Ba3ZrSnPbO9 (P3m1) was studied in hybrid DFT (HSE06) (remark: doubtful: the cell and its end members may not have kept one structure), where its energy relative to the composition-weighted average of Ba₃Zr₂PbO₉ and Ba₃Sn₂PbO₉ in their P-3m1 forms equals -10.50 meV atom⁻¹.